Calculated properties

We ran PBEsol on the (100) surface of TaNiGa (I4mm) (11.4 Å film) and found that its DOS within ~0.2 eV of EF is 0.750 states/eV per atom. We ran PBEsol on cubic CaPtSi (P213, #198) and found that its incompressibility is 90 GPa. When Cu substituting for Mn (site 1 of 3) in MnGa (R-3m) (1 in 13) is calculated with HSE06, the DOS within ~0.4 eV of EF is 0.360 states/eV per atom, the DOS spin polarization near EF is -64.45 %, the net μ_spin per cell is 39.78 μB and the highest spin moment of any atom is 3.636 μB. When titanium replacing scandium (TiSc) in rhombohedral ScNi2AsO6 (R3, #146) (site fraction 1/4) is calculated with r²SCAN, the substitution energy is 2.19 eV.